1. Sc2GeO5 (space group C2/c), +1% uniaxial strain along [010]: DFT-PBEsol (remark: without LO-TO splitting) top zone-centre optical mode 816 cm^-1
2. TiTa$_2$SnC$_4$ (space group R3m, no. 160): MS-B86bl density of states within about 0.2 eV of the Fermi energy 0.138 states/eV per atom
3. H2CdF4 (space group C2/m), at 5 GPa: DSH calculated E$_g$^dir 10.64 eV
4. MoSnS$_2$Te$_2$ (space group P$\bar{3}$m1, no. 164): DFT-PBEsol (remark: doubtful) density of states within about 0.2 eV of the Fermi energy 0.615 states/eV per atom